First-principles data

Mo<sub>3</sub>WAu<sub>8</sub> in Imm2 / EAM (force field) / volume per atom: 17.4 Å³ per atom